Q: What does LAK on r²SCAN geometries give for an O atom (bonded to 2 In and 2 Zn; 3.13 Å from the defect) at an O vacancy (charge 0; the missing O was bonded to 4 In; nearest metals In at 1.4 Å, In at 2.0 Å, In at 2.4 Å, In at 2.5 Å and Zn at 3.3 Å) in amorphous In-Zn-O with In:Zn = 1:1 (remark: such values missed their lab check; a learned potential made the glass)?
A: The quadrupole coupling C_Q of ¹⁷O is 2.40 MHz.

Q: What does ωB97X-D3(BJ) give for gaseous Co(CO)(NO)(py)⁺ (doublet, cation of: carbonyl(nitrosyl)(pyridine)cobalt)?
A: The zero-point energy is 2.885 eV.